DFT results

[ωB97X-D3(BJ)] gas-phase reaction Hf(N(CH3)2)4 + Si(NH2)4 → Hf(NHSi(NH2)3)(N(CH3)2)3 + HN(CH3)2, second reactant: a molecular model of an amino group; surface modeled: silicon nitride (remark: the new group bends back onto the metal, which a surface may not allow): S(products) − S(reactants) at 298 K and 1 bar = 0.7 J/(mol K), ZPE contribution to the enthalpy of reaction = 3.7 kJ/mol
[HISS + transition-state theory with r2SCAN prefactors] oxygen vacancy (V_O) in amorphous indium gallium zinc oxide with In:Ga:Zn = 4:1:1, mean over samples (remark: a learned potential made the glass; not checked against measurements): Arrhenius E_a of defect diffusivity D, charge +2, 100–400 °C = 1.59 eV
[ωB97X-D3(BJ)] oxidative addition reaction Pt(CH3)2 + CH3OH → PtH(CH3O)(CH3)2 in the gas phase: interatomic distance of the former O–H bond in the product = 3.32 Å, Mayer bond order between the formerly bonded O and H atoms in the product = 0.06, d(Pt–O) of the new bond in the product = 1.95 Å, BO_Mayer(Pt–O) of the new bond in the product = 0.69, d(Pt–H) of the new bond in the product = 1.53 Å, BO_Mayer(Pt–H) of the new bond in the product = 0.84
[ωB97M(2)//PBE0-D3(BJ)] the gas-phase reaction AsH3 + HF → AsH2F + H2: ΔrH(298 K) = 23.6 kJ/mol